First-principles data

We ran AM05 on tetragonal Nb₅VSn₂ [P4̄m2, tetragonal] and found that its energy of mixing ΔE_mix (reference states: V₃Sn and Nb₃Sn, both in space group Pm3̄n) is 24.77 meV atom⁻¹.